Calculated properties

Q: What does r2SCAN+rVV10 give for Te3Zr2 [R-3c]?
A: The minimum Zr–Te interatomic distance is 2.90 Å.

Q: What does r2SCAN+rVV10 give for Cl8Cs4NaRb3 [R-3m]?
A: The minimum Na–Cl interatomic distance is 3.06 Å, the minimum Rb–Cl interatomic distance is 3.24 Å and the minimum Cs–Cl interatomic distance is 3.40 Å.

Task: estimate the r2SCAN result for B24Mo10U5 [Pmmn].
Answer: d_NN(B–B) 1.78 Å, minimum Mo–B interatomic distance 2.25 Å and minimum U–B interatomic distance 2.62 Å

Q: What does r2SCAN+rVV10 give for C2H7N4SBr [P-1]?
A: The minimum H–N interatomic distance is 1.01 Å, the minimum C–N interatomic distance is 1.32 Å, the minimum C–S interatomic distance is 1.68 Å and the minimum H–Br interatomic distance is 2.32 Å.